Computed values

r2SCAN+U run on cubic MnSc₂O₄ (Fd-3m, cubic), absolute temperature 300 K finished: frequency at which the normalised accumulated lattice thermal conductivity for 100 nm crystallites reaches 50% = 103 cm-1, frequency at which the normalised accumulated lattice thermal conductivity for 100 nm crystallites reaches 90% = 251 cm-1
DFT-r2SCAN run on orthorhombic BaGa₂O₄ (Ama2, orthorhombic), absolute temperature 300 K finished: frequency at which the normalised accumulated lattice thermal conductivity for 100 nm crystallites reaches 50% = 70 cm-1, frequency at which the normalised accumulated lattice thermal conductivity for 100 nm crystallites reaches 90% = 306 cm-1
DFT-r2SCAN run on scheelite-type LuVO₄ (I4₁/a, tetragonal), absolute temperature 600 K finished: frequency at which the normalised accumulated lattice thermal conductivity for 100 nm crystallites reaches 50% = 78 cm-1, frequency at which the normalised accumulated lattice thermal conductivity for 100 nm crystallites reaches 90% = 373 cm-1
DFT-r2SCAN run on rhombohedral B₄C, absolute temperature 300 K finished: frequency at which the normalised accumulated lattice thermal conductivity for 100 nm crystallites reaches 50% = 272 cm-1, frequency at which the normalised accumulated lattice thermal conductivity for 100 nm crystallites reaches 90% = 492 cm-1
r2SCAN+U run on CoPt2O6 (P-31m), at 600 K finished: frequency at which the normalised accumulated lattice thermal conductivity for 100 nm crystallites reaches 50% = 102 cm-1, frequency at which the normalised accumulated lattice thermal conductivity for 100 nm crystallites reaches 90% = 212 cm-1
DFT-r2SCAN run on trigonal CaBi₂O₆ (P-31m, trigonal), absolute temperature 300 K finished: frequency at which the normalised accumulated lattice thermal conductivity for 100 nm crystallites reaches 50% = 86 cm-1, frequency at which the normalised accumulated lattice thermal conductivity for 100 nm crystallites reaches 90% = 215 cm-1
r2SCAN+U run on rhombohedral In₂CrVO₆ (R3, rhombohedral), absolute temperature 600 K finished: frequency at which the normalised accumulated lattice thermal conductivity for 100 nm crystallites reaches 50% = 83 cm-1, frequency at which the normalised accumulated lattice thermal conductivity for 100 nm crystallites reaches 90% = 245 cm-1
r2SCAN+rVV10 run on rhombohedral In₆Se₃S₂ (R-3m, rhombohedral), absolute temperature 300 K finished: frequency at which the normalised accumulated lattice thermal conductivity for 100 nm crystallites reaches 50% = 41 cm-1, frequency at which the normalised accumulated lattice thermal conductivity for 100 nm crystallites reaches 90% = 111 cm-1
r2SCAN+rVV10 run on tetragonal Mn₂GeSe₄ (I-42m, tetragonal), absolute temperature 600 K finished: frequency at which the normalised accumulated lattice thermal conductivity for 100 nm crystallites reaches 50% = 37 cm-1, frequency at which the normalised accumulated lattice thermal conductivity for 100 nm crystallites reaches 90% = 86 cm-1
DFT-r2SCAN run on Sr2NiN2 (I4/mmm), at 300 K finished: frequency at which the normalised accumulated lattice thermal conductivity for 100 nm crystallites reaches 50% = 98 cm-1, frequency at which the normalised accumulated lattice thermal conductivity for 100 nm crystallites reaches 90% = 160 cm-1
r2SCAN+rVV10 run on trigonal WMoSe₃S (P3m1, trigonal), absolute temperature 300 K finished: frequency at which the normalised accumulated lattice thermal conductivity for 100 nm crystallites reaches 50% = 92 cm-1, frequency at which the normalised accumulated lattice thermal conductivity for 100 nm crystallites reaches 90% = 139 cm-1
r2SCAN+rVV10 run on AlBS3 (Cmc21), at 600 K finished: frequency at which the normalised accumulated lattice thermal conductivity for 100 nm crystallites reaches 50% = 114 cm-1, frequency at which the normalised accumulated lattice thermal conductivity for 100 nm crystallites reaches 90% = 255 cm-1
DFT-r2SCAN run on monoclinic ZrSnO₄ (C2/c, monoclinic), absolute temperature 300 K finished: frequency at which the normalised accumulated lattice thermal conductivity for 100 nm crystallites reaches 50% = 101 cm-1, frequency at which the normalised accumulated lattice thermal conductivity for 100 nm crystallites reaches 90% = 331 cm-1
DFT-r2SCAN run on CaSO4 (P6422), at 600 K finished: frequency at which the normalised accumulated lattice thermal conductivity for 100 nm crystallites reaches 50% = 63 cm-1, frequency at which the normalised accumulated lattice thermal conductivity for 100 nm crystallites reaches 90% = 213 cm-1
DFT-r2SCAN run on trigonal KPtIO₆ (P312, trigonal), absolute temperature 600 K finished: frequency at which the normalised accumulated lattice thermal conductivity for 100 nm crystallites reaches 50% = 77 cm-1, frequency at which the normalised accumulated lattice thermal conductivity for 100 nm crystallites reaches 90% = 223 cm-1
DFT-r2SCAN run on orthorhombic MgZn₂S₃ (Imm2, orthorhombic), absolute temperature 600 K finished: frequency at which the normalised accumulated lattice thermal conductivity for 100 nm crystallites reaches 50% = 62 cm-1, frequency at which the normalised accumulated lattice thermal conductivity for 100 nm crystallites reaches 90% = 137 cm-1